compound & space group & method & mean energy of a set of vacancies [eV] \\
\hline
La2NiAl6Si4 & R-3m, No. 166 & DFT-r2SCAN & 1.44 \\
NiPt3Si4 & P21/m, No. 11 & DFT-r2SCAN & 0.32 \\
La12Ni6Ga & Im-3 & DFT-r2SCAN & 1.26 \\
Ni4Cu3 & I4/mmm & DFT-r2SCAN & 1.42 \\
Li2BaBi2 & I4/mmm, No. 139 & DFT-r2SCAN & 0.88 \\
Ca2Al7 & R-3m, No. 166 & DFT-r2SCAN & 0.47 \\
MnNi4Ga3 & R-3m, No. 166 & DFT-r2SCAN & 0.30 \\
Mn2Pd3 & I4/mmm, No. 139 & DFT-r2SCAN & 1.41 \\
Zr3Ge2 & P4/mbm, No. 127 & DFT-r2SCAN & 2.39 \\
L12 MnNi3 & Pm-3m & DFT-r2SCAN & 2.12 \\
β-W-type Nb3In & - & DFT-r2SCAN & 2.25 \\
MoAl4 & Cm, No. 8 & DFT-r2SCAN & 1.77 \\
Lu2Ir3Al & P63/mmc, No. 194 & DFT-r2SCAN & 2.17 \\
Fe2Pd5 & I4/mmm, No. 139 & DFT-r2SCAN & 1.24 \\
Y4IrCu3 & Pmm2, No. 25 & DFT-r2SCAN & 1.51 \\
NiPdAl2 & P4/mmm, No. 123 & DFT-r2SCAN & 1.03 \\
VMo5 & Cmmm, No. 65 & DFT (LDA) & 3.39 \\
MnFe2Co & I4/mmm & DFT-r2SCAN & 2.13 \\
MnGe2 & I4/mcm, No. 140 & DFT-r2SCAN & 0.94 \\
MnP-type RhSb & - & DFT-r2SCAN & 1.08 \\